| compound | symmetry | method | density of states at the Fermi level [per eV per atom] |
|---|---|---|---|
| SnCa3 | P63/mmc, hexagonal | DFT (r2SCAN) | 0.28 |